DFT results

* CsReCl6 (space group R-3): rev-vdW-DF2 magnetic moment per atom 0.25 μB per atom
* Fe3AlNi2 (space group P3m1): LDA magnetic moment per atom 0.88 μB per atom
* TiTaO4 (space group I4_1md): r2SCAN+rVV10 magnetic moment per atom 0.17 μB per atom
* CrAu5 (space group Cmmm), -2.25% biaxial strain in (001), no Poisson relaxation: HSE06 magnetic moment per atom 0.00 μB per atom
* Cu3Au-type Ni3In: AM05 magnetic moment per atom 0.18 μB per atom
* FeCu2Ga4 (space group I4/mmm), lattice fixed to that of FeCu2Al4: HSE06 (remark: doubtful: the cells may be in different spin or electronic states, so their differences needn't come from the stated change) magnetic moment per atom 0.29 μB per atom
* Fe2Co (space group C2/m): r²SCAN magnetic moment per atom 2.48 μB per atom
* Ni3Cu (space group P4/mmm): HSE06 magnetic moment per atom 0.50 μB per atom
* CdMnSe2 (space group Pmm2): PBE0 (remark: not the ground state) magnetic moment per atom 1.25 μB per atom
* PdNi2Ga (space group P4/mmm), biaxially strained by -1.6% in the (110) plane: AM05 magnetic moment per atom 0.16 μB per atom
* CrSnO2 (space group P6_3/mmc), biaxially strained by +0.75% in the (11-20) plane: TASK magnetic moment per atom 0.75 μB per atom
* MgVO3 (space group Cmcm), ε = -3% along [001], all other strain components zero: HSE06 magnetic moment per atom 0.20 μB per atom
* VHgBr4 (space group C2/m): LDA (remark: not the ground state) magnetic moment per atom 0.48 μB per atom
* Mn2Ge (space group P6_3/mmc), biaxially strained by -0.5% in the (0001) plane: OFR2 magnetic moment per atom 1.45 μB per atom
* Ca2Pd2CoNiP4 (space group C222): r2SCAN+rVV10 magnetic moment per atom 0.15 μB per atom
* MoWAu10 (space group C2/m): PBEsol magnetic moment per atom 0.10 μB per atom